Simulation summary

| Compound | Symmetry | Case | Method | Remark | Result |
|---|---|---|---|---|---|
| Ag16 Se32 Si7 Ti1 Zn8 | I-4 | - | HSE06 | - | ρ 5.30 g/cc; E_compound − E_competing phases 4 meV per atom |
| N3 Sc2 Y1 | C2/m | V_N^{×} defect, N-rich growth conditions | r²SCAN | - | formation enthalpy 2.83 eV |
| Zn15OsO16 | P1 | - | r²SCAN | the magnetic order is undecided | largest local moment 0.76 Bohr magnetons; μ0M 0.06 T; FM stabilisation energy against the most favourable competing order 0.0 meV per magnetic atom |
| Ba3 Bi4 O12 | Im-3m | (100) surface plane | r2SCAN+rVV10 | - | E_surf 0.89 J m⁻² |
| Ge1 Li2 O4 Zn1 | Pc | - | r²SCAN | - | net magnetization 0.00 μB/atom |
| Ni1 Zn4 Zr1 | Pmma | - | r²SCAN | - | formation enthalpy -0.28 eV atom⁻¹ |
| Sc32CuSb31 | Im-3m | - | r²SCAN | - | ρ 5.82 g/cc; E_compound − E_competing phases 433 meV per atom; cohesive energy 3.97 eV atom⁻¹; density of states at the Fermi level 1.00 per eV per atom |
| chalcopyrite-type ZnSiP2 | - | - | the study of doping limits (r2SCAN, against HSE06's band edges) | - | EF − EV at the p-type doping limit -0.08 eV; n-type Fermi-level limit below EC -0.07 eV |
| N1 S1 Sc2 | P63/mmc | - | r²SCAN | - | volume per atom 14.3 Å3/atom |
| Ce1 Rb1 Te2 | R-3m | (0001) surface plane | r²SCAN | - | E_surf 0.45 J m⁻² |
| In1 N4 P1 Zn2 | Pc | - | HSE06 | - | volume per atom 11.6 Å3/atom |
| O2 Sc5 | C2/m | - | r2SCAN+rVV10 | - | volume per atom 16.9 Å3/atom |
| beta-Ga2O3 | C2/m | - | an optimally tuned hybrid (PBE-based) | - | tuned SR EXX fraction 27.6 %; spread Ω of the Wannier function used in the optimal tuning 1.04 Å² |
| Sb1 Sc2 Se1 | Pmmn | - | r2SCAN+rVV10 | - | modulus of rigidity (G) 49 GPa; Young's modulus 123 GPa |
| Co1 Ir16 Si15 | Cm | Co as a dilute alloying solute | r²SCAN | with the Co on Ir | dissolution energy of the dopant -0.26 eV; dopant solution energy at the solubility limit 0.10 eV; ΔV per solute atom -3.4 Å^3; binding energy of the impurity-vacancy pair -0.22 eV |
| Bi17 In6 Lu1 O36 | P1 | - | r2SCANh | - | formation enthalpy -1.44 eV atom⁻¹ |
| O6 Pb1 Sr1 Ti2 | Amm2 | - | r²SCAN | - | volume per atom 12.4 Å3/atom |
| wulfenite (PbMoO4) | - | - | HSE06 | - | calculated direct gap Eg^dir 3.88 eV |
| Ga1 In7 S48 Sc24 | R3 | - | r2SCANh | - | net magnetization 0.00 μB/atom |
| ordered Mg0.25Zn0.75S | P-43m | - | the study of doping limits (r2SCAN+rVV10, against HSE06's band edges) | - | n-type Fermi-level limit below EC 0.20 eV; EF − EV at the p-type doping limit -0.08 eV; lower of the two doping limits, each measured into the gap from its band edge -0.08 eV |
| Cu1 Ge1 Zr1 | Pnma | - | r²SCAN | - | crystal elongation from the Wulff construction 1.01; flatness of the Wulff construction 1.05; largest {hkl} Wulff area fraction 24 %; area-weighted mean surface energy from the Wulff construction 1.73 J m⁻²; E_f of a 5 nm nanoparticle -0.419 eV atom⁻¹; sphericity of the equilibrium crystal shape 0.95 |
| Ti4Rh4SnSb3 | P-43m | - | r²SCAN | - | formation enthalpy -0.86 eV atom⁻¹ |
| As1 Ru1 | Pnma | - | r²SCAN | - | modulus of rigidity (G) 85 GPa; Young's modulus 222 GPa |
| N32 Si15 W1 | R-3 | - | r²SCAN | - | modulus of rigidity (G) 331 GPa; Young's modulus 751 GPa |
| Cu1 Pt5 | Cmmm | - | r²SCAN | - | modulus of rigidity (G) 79 GPa; Young's modulus 215 GPa |
| Ge2 W1 | Pnma | (102) surface plane | r²SCAN | - | r2SCAN-calculated adsorption energy E_ads for H2O -0.44 eV; r2SCAN-calculated adsorption energy E_ads for NH3 -0.89 eV; adsorption energy of H2O relative to that of NH3 at the r²SCAN level 0.453 eV |
| KLaMo2O8 | C2/c | - | HSE06 | - | formation enthalpy -2.44 eV atom⁻¹ |
| Dy2 S5 Sn1 | Pbam | (100) surface plane | r²SCAN | - | E_surf 0.33 J m⁻² |
| Cu4 Pd15 Sc1 | P4/mmm | - | r²SCAN | - | modulus of rigidity (G) 52 GPa; Young's modulus 141 GPa |
| B1 F8 Sb1 | Cmcm | - | r²SCAN | - | formation enthalpy -2.60 eV atom⁻¹ |
| As1 Ho5 Te5 | C2/m | - | r2SCAN+rVV10 | - | volume per atom 29.5 Å3/atom |
| Mg1 N4 Zr3 | Pm-3m | - | r²SCAN | - | ρ 6.29 g/cc; E_compound − E_competing phases -19 meV per atom; cohesive energy 6.55 eV atom⁻¹; density of states at the Fermi level 0.16 per eV per atom |